Calculated properties

- PdCoSrGe2 (space group I-4m2, #119): r2SCAN occupation n_4p per Ge atom 3.2, centroid of the occupied Ge 4p PDOS (EF = 0) -2.97 eV
- MnRuIr6 (space group P-6m2): r2SCAN occupation n_3d per Mn atom 5.6, centroid of the occupied Mn 3d PDOS (EF = 0) -2.91 eV, occupation n_4d per Ru atom 7.2, centroid of the occupied Ru 4d PDOS (EF = 0) -3.66 eV, occupation n_5d per Ir atom 7.9, centroid of the occupied Ir 5d PDOS (EF = 0) -3.91 eV
- Zn3AgRb4F12 (space group Im-3m, #229): r2SCAN occupation n_2p per F atom 5.8, centroid of the occupied F 2p PDOS (EF = 0) -3.21 eV
- Sn3CuLa2 (space group Cm, #8): r2SCAN occupation n_5s per Sn atom 1.4, centroid of the occupied Sn 5s PDOS (EF = 0) -7.45 eV, occupation n_5p per Sn atom 2.7, centroid of the occupied Sn 5p PDOS (EF = 0) -2.50 eV
- ordered CrSe1.5S0.5 (space group P3m1, #156): r²SCAN+rVV10 occupation n_3d per Cr atom 5.0, occupied Cr 3d band center relative to the valence band maximum -2.14 eV, occupation n_4p per Se atom 4.3, occupied Se 4p band center relative to the valence band maximum -2.90 eV, occupation n_3p per S atom 4.4, occupied S 3p band center relative to the valence band maximum -3.14 eV
- CaYAgS3 (space group Cmcm): r2SCAN occupation n_4d per Ag atom 9.7, occupied Ag 4d band center relative to the valence band maximum -4.06 eV, occupation n_4d per Y atom 1.9, occupation n_3p per S atom 5.0, occupied S 3p band center relative to the valence band maximum -2.42 eV
- Fe2CaSi2 (space group I4/mmm, #139): r2SCAN occupation n_3d per Fe atom 6.8, centroid of the occupied Fe 3d PDOS (EF = 0) -2.62 eV, occupation n_3p per Si atom 3.4, centroid of the occupied Si 3p PDOS (EF = 0) -3.19 eV
- FeMnLaO5 (space group Pbam, #55): r²SCAN+U occupation n_3d per Fe atom 5.7, occupied Fe 3d band center relative to the valence band maximum -5.90 eV, occupation n_2p per O atom 4.9, occupied O 2p band center relative to the valence band maximum -3.04 eV
- PdRh5La8 (space group I-4, #82): r2SCAN occupation n_5d per La atom 2.1, centroid of the occupied La 5d PDOS (EF = 0) -2.03 eV, occupation n_4f per La atom 0.2, centroid of the occupied La 4f PDOS (EF = 0) -1.95 eV, occupation n_4d per Rh atom 8.4, centroid of the occupied Rh 4d PDOS (EF = 0) -2.34 eV
- La8Sb4AsSe3 (space group R-3m, #166): r²SCAN+rVV10 occupation n_5d per La atom 2.0, occupation n_4f per La atom 0.2, centroid of the occupied La 4f PDOS (EF = 0) -2.05 eV, occupation n_5s per Sb atom 1.5, centroid of the occupied Sb 5s PDOS (EF = 0) -9.11 eV, occupation n_5p per Sb atom 3.7
- ZnAgCuZr (space group F-43m, #216): r2SCAN occupation n_4d per Zr atom 3.7, centroid of the occupied Zr 4d PDOS (EF = 0) -2.02 eV, occupation n_3d per Cu atom 9.7, centroid of the occupied Cu 3d PDOS (EF = 0) -3.04 eV, occupation n_4d per Ag atom 9.8, centroid of the occupied Ag 4d PDOS (EF = 0) -5.11 eV
- In3ZrSc2 (space group P4/mmm, #123): r2SCAN occupation n_3d per Sc atom 1.9, centroid of the occupied Sc 3d PDOS (EF = 0) -1.40 eV, occupation n_4d per Zr atom 3.1, centroid of the occupied Zr 4d PDOS (EF = 0) -1.55 eV, occupation n_5s per In atom 1.1, centroid of the occupied In 5s PDOS (EF = 0) -5.99 eV